Simulation summary

Within DFT-LDA, L21 NbCo2Al is found to have a formation enthalpy of -0.46 eV per atom.

Within MACE-MPA-0 (machine-learned potential), V3Mn4Ge in R-3m is found to have a formation enthalpy of -0.34 eV per atom.

Within MACE-MPA-0 (machine-learned potential), Rb4ZnCdSiSn in Cm is found to have a formation enthalpy of -0.06 eV per atom.

Within GGA-PBEsol, Mn3CdGe2 in P6/mmm is found to have a formation enthalpy of 0.07 eV per atom.

InCuO in R-3m was studied in GGA-PBEsol, where its formation enthalpy equals -0.36 eV per atom.

CrRh in Pm-3m was studied in GGA-PBEsol, where its formation enthalpy equals 0.14 eV per atom.

Within r²SCAN, HfNbS4 in P-3m1 (remark: doubtful: it includes the strain energy of another functional's geometry) is found to have a formation enthalpy of -1.48 eV per atom.

WZrSe3Te in P-3m1 was studied in SevenNet-l3i5 (machine-learned potential) (remark: doubtful: it includes the strain energy of another functional's geometry), where its formation enthalpy equals -0.73 eV per atom.

Mn4Co8Sn3Si in R-3m was studied in GGA-PBEsol, where its formation enthalpy equals -0.18 eV per atom.

Within r2SCAN-L, Zr2MnRh in Immm (remark: doubtful: it includes the strain energy of another functional's geometry) is found to have a formation enthalpy of -0.44 eV per atom.

Within MS2, CaHfSiO5 in C2/c (remark: doubtful: it includes the strain energy of another functional's geometry) is found to have a formation enthalpy of -3.37 eV per atom.

Within MACE-MPA-0 (machine-learned potential), Na4Y2ScInS8 in C2/m is found to have a formation enthalpy of -1.57 eV per atom.